MnFe2Pt2Co5 (P4mm) was studied in PBEsol (remark: doubtful), where its largest spin moment on one atom equals 2.713 μB.